Calculated properties

| crystal | symmetry | system | theory | result |
|---|---|---|---|---|
| hexagonal NbBaAs2 | P63/mmc, No. 194 | - | r²SCAN | density of states within about 0.2 eV of the Fermi level 0.604 states/eV per atom |
| orthorhombic VZr2N3 | Immm, No. 71 | +0.5% uniaxial strain along [100] | DFT-LDA | density of states within about 0.2 eV of the Fermi level 0.534 states/eV per atom; spin polarisation near the Fermi level 28.48 %; largest spin moment on one atom 1.214 μB |
| W2TiS6 | P-6m2 | - | r2SCAN+rVV10 | density of states within about 0.2 eV of the Fermi level 0.173 states/eV per atom |
| monoclinic Ni2Mg2Si3 | C2/m, No. 12 | at 4 GPa | GGA-PBEsol | density of states within about 0.2 eV of the Fermi level 0.289 states/eV per atom |
| monoclinic Al3Pd7 | C2/m, No. 12 | -2.4% biaxial strain in the (010) plane, other dimensions held | GGA-PBEsol | density of states within about 0.2 eV of the Fermi level 0.297 states/eV per atom; energy relative to the unstrained cell 21.65 meV/atom; mean in-plane stress, positive in tension -10.89 GPa |
| rhombohedral FeTi3Te6 | R-3, No. 148 | - | GGA-PBEsol | density of states within about 0.2 eV of the Fermi level 0.658 states/eV per atom; shear modulus (Hill average) 50.69 GPa; Young's modulus (Hill average) 122.6 GPa; elastic constant C11 119.5 GPa; elastic constant C12 35.31 GPa; elastic constant C13 49.69 GPa |
| TaVSe4 | P2/m | - | rev-vdW-DF2 | density of states within about 0.2 eV of the Fermi level 0.500 states/eV per atom; spin polarisation near the Fermi level 16.63 %; largest spin moment on one atom 1.110 μB |
| orthorhombic RuLaSi2 | Cmcm, No. 63 | - | r²SCAN | density of states within about 0.2 eV of the Fermi level 0.403 states/eV per atom; shear modulus (Hill average) 70.68 GPa; Young's modulus (Hill average) 176.4 GPa; Poisson's ratio (Hill average) 0.248; longitudinal speed of sound in a polycrystal 5.737 km/s; transverse speed of sound in a polycrystal 3.323 km/s |